* the aqueous conversion of [Ce(C2H4NO2)(H2O)7]²⁺ (tricapped trigonal prismatic, doublet, ligand bound by 2 carboxyl O) to [Ce(C2H4NO2)(H2O)6]²⁺ (dodecahedral, doublet, ligand bound by 1 amine N and 1 carboxyl O), balanced by liquid water; ligand, in any protonation state: glycinate: LC-ωPBE-D3(BJ)/SMD//B3LYP-D4 with no outer waters (remark: not checked against measurements) ΔG°(25 °C) -13.9 kJ mol⁻¹
* clean (101) facet of anatase TiO<sub>2</sub>, reaction SiMe3(NMe2) → SiMe3* + NMe2* (dissociative adsorption), A = 1.16 nm² per surface cell: ωB97M-V//r²SCAN+rVV10 (remark: not checked against measurements) binding energy before reaction (negative if bound) -1.32 eV, reaction energy from separated reactants to product -1.36 eV